DFT results

Formula  Space group  Method  Result
YZr2  Cmcm  r²SCAN  average Bader volume per Y atom 21.1 Å^3; average Bader volume per Zr atom 28.8 Å^3
InSeCl  P2_1/c, monoclinic  r2SCAN+rVV10  average Bader volume per In atom 16.4 Å^3; average Bader volume per Se atom 33.0 Å^3; average Bader volume per Cl atom 29.9 Å^3
Zn3Mn9O16  P-4m2  r2SCAN+U  average Bader volume per Zn atom 10.8 Å^3; average Bader volume per Mn atom 8.4 Å^3; average Bader volume per O atom 12.4 Å^3
La6SiP4  Cmcm, orthorhombic  r2SCAN+rVV10  average Bader volume per La atom 24.9 Å^3; average Bader volume per Si atom 40.7 Å^3; average Bader volume per P atom 32.4 Å^3
ZrNi3As2  C2/m, monoclinic  r²SCAN  average Bader volume per Zr atom 14.2 Å^3; average Bader volume per Ni atom 11.7 Å^3; average Bader volume per As atom 17.0 Å^3
Y4CuGa12  Im-3m, cubic  r²SCAN  average Bader volume per Y atom 15.6 Å^3; average Bader volume per Cu atom 16.0 Å^3; average Bader volume per Ga atom 19.7 Å^3
BiIn2Te4  I4/m, tetragonal  r2SCAN+rVV10  average Bader volume per Bi atom 37.7 Å^3; average Bader volume per In atom 22.1 Å^3; average Bader volume per Te atom 42.1 Å^3
Sc2Mg3Au2Zn  P-4m2, tetragonal  r²SCAN  average Bader volume per Sc atom 12.1 Å^3; average Bader volume per Mg atom 7.4 Å^3; average Bader volume per Au atom 39.8 Å^3; average Bader volume per Zn atom 22.7 Å^3
Y3ScCSb2  Immm, orthorhombic  r²SCAN  average Bader volume per Y atom 17.0 Å^3; average Bader volume per Sc atom 11.9 Å^3; average Bader volume per C atom 17.8 Å^3; average Bader volume per Sb atom 44.1 Å^3
C6H15Cl3N3Sc  P21/m  r2SCAN+rVV10  average Bader volume per N atom 9.4 Å^3; average Bader volume per H atom 6.7 Å^3; average Bader volume per Sc atom 9.8 Å^3; average Bader volume per C atom 8.2 Å^3; average Bader volume per Cl atom 36.3 Å^3
A15 Nb3Pt  Pm-3n, cubic  r²SCAN  average Bader volume per Nb atom 15.3 Å^3; average Bader volume per Pt atom 23.3 Å^3
Ba2Sb2As  Immm, orthorhombic  r2SCAN+rVV10  average Bader volume per Ba atom 28.7 Å^3; average Bader volume per Sb atom 39.2 Å^3; average Bader volume per As atom 32.1 Å^3
Sr5Cu2N4  P4/ncc  r²SCAN  average Bader volume per Sr atom 21.0 Å^3; average Bader volume per Cu atom 23.6 Å^3; average Bader volume per N atom 20.0 Å^3
Li4Ba2TlBi3  P-4m2, tetragonal  r2SCAN+rVV10  average Bader volume per Li atom 4.0 Å^3; average Bader volume per Ba atom 30.5 Å^3; average Bader volume per Tl atom 38.9 Å^3; average Bader volume per Bi atom 54.3 Å^3
KMnCrF6  P-31c, trigonal  r2SCAN+U  average Bader volume per K atom 20.6 Å^3; average Bader volume per Mn atom 10.4 Å^3; average Bader volume per Cr atom 7.5 Å^3; average Bader volume per F atom 16.3 Å^3
scheelite-type LuVO4  -  r²SCAN  average Bader volume per Lu atom 11.4 Å^3; average Bader volume per V atom 6.8 Å^3; average Bader volume per O atom 12.4 Å^3
bøgvadite (Na2Ba2SrAl4F20)  -  r²SCAN  average Bader volume per Na atom 8.0 Å^3; average Bader volume per Ba atom 22.9 Å^3; average Bader volume per Sr atom 17.3 Å^3; average Bader volume per Al atom 3.0 Å^3; average Bader volume per F atom 14.0 Å^3
CsAg2Cl3  Immm, orthorhombic  r2SCAN+rVV10  average Bader volume per Cs atom 36.9 Å^3; average Bader volume per Ag atom 21.6 Å^3; average Bader volume per Cl atom 28.3 Å^3
Y3Rh3Ga  Cmcm, orthorhombic  r²SCAN  average Bader volume per Y atom 15.9 Å^3; average Bader volume per Rh atom 25.7 Å^3; average Bader volume per Ga atom 17.8 Å^3
SrInAsO  P6_3mc, hexagonal  r²SCAN  average Bader volume per Sr atom 19.3 Å^3; average Bader volume per In atom 20.7 Å^3; average Bader volume per As atom 33.6 Å^3; average Bader volume per O atom 19.2 Å^3
Hf3TiAs4  P3m1  r²SCAN  average Bader volume per Hf atom 14.1 Å^3; average Bader volume per Ti atom 10.6 Å^3; average Bader volume per As atom 25.1 Å^3
Y2Ir4GaGe3  P-4m2, tetragonal  r²SCAN  average Bader volume per Y atom 15.0 Å^3; average Bader volume per Ir atom 22.6 Å^3; average Bader volume per Ga atom 13.0 Å^3; average Bader volume per Ge atom 14.5 Å^3
La4Ni2Rh  Fdd2, orthorhombic  r²SCAN  average Bader volume per La atom 24.5 Å^3; average Bader volume per Ni atom 25.4 Å^3; average Bader volume per Rh atom 29.0 Å^3
Ag4Au4Sn  I4/mmm, tetragonal  r²SCAN  average Bader volume per Ag atom 16.5 Å^3; average Bader volume per Au atom 19.4 Å^3; average Bader volume per Sn atom 18.4 Å^3